non-crystalline SiO$_2$, one N2 molecule
functional: transition-state theory on r2SCAN+rVV10
remark: not checked against measurements; a learned potential made the glass; uncertain by an order of magnitude or more
log10 of the permeation coefficient in mol/(m·s·Pa) (low-pressure limit, 25 °C, median of 5 cells): -29.5

amorphous 1:3:2 indium-gallium-zinc oxide, O atom (neighbours Ga at 1.82 Å (which has 3 O), Ga at 1.86 Å (4 O), Zn at 1.90 Å (4 O); 3.04 Å from the defect) at an O vacancy (charge +1; the missing O was bonded to 2 Ga and 1 Zn; nearest metals Ga at 1.9 Å, Ga at 1.9 Å, Zn at 2.8 Å, Ga at 3.2 Å and Ga at 3.3 Å)
functional: HSE06 on r2SCAN geometries
remark: a learned potential made the glass; this form is never the stable one in HSE06
l = 0 component of the spin population in the atom's PAW augmentation sphere: 0.004 electrons
n$_p$↑ − n$_p$↓ within the atomic PAW sphere: 0.056 electrons

bare monoclinic HfO2(-111), one impact of a neutral 25 eV Cl atom, incident along the normal, aimed at a point 0.1 Å from the highest Hf atom, on a line that passes 1.69 Å from O at the top and 0.10 Å from Hf 0.9 Å below the top, slab at 0 K, at the moment of the greatest force on the projectile
functional: r2SCAN molecular dynamics
remark: one trajectory, not a mean
force on the incident particle: 83.0 eV/Å
d(projectile–nearest Hf): 1.51 Å
depth of the projectile relative to the highest host atom (positive below, negative above): -0.56 Å
E$_k$(projectile): 0.27 eV

ZrO$_2$, polar orthorhombic phase (Pca21), (001) film, equibiaxial strain -2%, lowest known unconstrained path from this search for polarization switching in 32 f.u.
functional: LDA
remark: not checked against measurements; the path passes a structure below both polar states
ferroelectric switching barrier: 29.5 meV per formula unit

gaseous SnF(OH)2, name: fluorodihydroxotin
functional: ωB97M-V//ωB97X-D3(BJ)
Sn(5s) character of the hole left by vertical ionisation: 35 %
O(2p) character of the hole left by vertical ionisation: 30 %
Sn(5p) character of the hole left by vertical ionisation: 21 %
F(2p) character of the hole left by vertical ionisation: 8 %
proportion of the orbital losing an electron on vertical ionization that is not described by the free atoms' occupied shells: 5 %
rms radius of the hole orbital for vertical ionization: 1.8 Å

dissociative attachment process e + SiCl$_2$(OH)$_2$ → Cl + SiCl(OH)$_2$⁻ in the gas phase
functional: ωB97M-V//ωB97X-D3(BJ)
remark: not checked against measurements
0 K thermochemical limit for the reaction: 2.84 eV

clean 2×1-reconstructed Si(001) surface containing rebonded SB steps, reaction GeH4(g) → GeH3* + H* (dissociative adsorption) at two neighbouring rebonded atoms at a step's foot (bare Si and bare Si), surface cell area 4.73 nm²
functional: rev-vdW-DF2//r2SCAN+rVV10
remark: r2SCAN+rVV10 missed its lab check on barriers; a structure isn't fully relaxed; its electronic state is in doubt; the steps were kept buckled, though a level form with spins is lower in some methods
reverse activation energy: 2.00 eV

oxygen vacancy (V_O) in amorphous gallium zinc oxide with Ga:Zn = 1:5, mean over samples, E$_F$ = E$_{CBM}$, vs. ½O$_2$
functional: HSE06 (relaxed in HSE06)
remark: a learned potential made the glass; not checked against measurements
combined formation (lowest) and long-range migration energy, E$_f$ + E$_b$, in the +2 charge state: 4.36 eV

polar orthorhombic (Pca21) Hf0.5Zr0.5O2 with Gd on 12.5% of the cation sites and Nb on 12.5% of the cation sites, stress-free, one quasi-random Hf12Zr12Gd4Nb4O64 cell
functional: PBEsol
remark: not checked against measurements; uncertain, as one strain is very soft
Hill bulk modulus, B$_H$: 189 GPa
VRH shear modulus: 96 GPa

4H-carborundum, Ag$_\text{Si}$ defect, 4H crystal, h site of the Si sublattice, uncharged defect, spin 2S = 3, mean over all directions
functional: HSE06 (partly with r2SCAN force constants) + T-matrix and Boltzmann transport
remark: the same calculation in r2SCAN missed its lab check; leaves out scattering by the defect's spin or reorientation; from a small supercell, whose images affect the defect strongly
phonon thermal conductivity at 300 K and a defect density of 1 × 10¹⁷ cm⁻³: 465 W/mK
phonon heat conductivity for 1 × 10¹⁸ defects per cubic centimetre at 300 K: 433 W/mK
300 K lattice thermal conductivity at a defect density of 1E19 cm-3: 337 W/mK
lattice thermal conductivity κ$_L$ (300 K, 1e20 defects/cm³): 164 W/mK

gaseous SiHF3, name: trifluorosilane
functional: B2GP-PLYP-D3(BJ)//ωB97X-D3(BJ)
IP_vert: 14.39 eV
first adiabatic ionization energy: 12.81 eV

cubic tungsten mononitride (space group Pm$\bar{3}$m), fluorine trapped by the tungsten vacancy, F-W coordination number 3, off-lattice host N, incl. vacancy formation, μ_F from HF with H$_2$ as product, μ_W from the pure element
functional: RPBE on rescaled r2SCAN geometries
remark: not checked against measurements
dissolution energy neglecting zero-point vibrations: 2.71 eV
energy of dissolution (r2SCAN ZPVE included): 2.67 eV

gaseous SnMe3(NC4H8)⁻, doublet, anion of: trimethyl(pyrrolidino)tin
functional: ωB97X-D3(BJ)
remark: the ion is at best metastable
minimum center–ligand bond length r(Sn–C): 2.184 Å
longest Sn(center)–C(ligand) distance: 2.282 Å
tin–nitrogen distance: 2.223 Å
narrowest C–Sn–C angle: 95 deg
largest C–Sn–C bond angle: 103 deg
minimum bond angle θ(C–Sn–N): 92 deg

the reaction HCl* + O* → OH* + Cl* on Al/Co-terminated CoAl(110)
functional: rev-vdW-DF2
d(Cl–H) at the transition state for the bond being cleaved: 1.32 Å
H-O bond length in the transition state (forming bond): 2.16 Å
modulus of the imaginary harmonic frequency of the transition structure on a rigid slab: 81 1/cm
total net Bader charge of the adsorbed species in the TS geometry: -1.49 e
ZPVE correction to the forward barrier height: 0.02 eV

wurtzite gallium(III) nitride, F$_\text{N}$–O$_\text{N}$ pair, charge-state-specific ground-state geometry
functional: r2SCAN
remark: the pair may not be bound; not checked against measurements
minimum principal component of the elastic dipole tensor, charge state +3, Fermi level at the valence band maximum (positive for expansion): 4.6 eV
intermediate principal value of the elastic dipole tensor (positive = expansive) for charge state +3, Fermi level at the VBM: 14.5 eV
most positive principal value of the elastic dipole tensor for charge state +3, Fermi level pinned at the VBM (positive for an expansive defect): 15.0 eV

gaseous SiFBr2I, name: dibromofluoroiodosilane
functional: B2GP-PLYP-D3(BJ)//ωB97X-D3(BJ)
IP_vert: 10.11 eV
first adiabatic ionization energy: 9.84 eV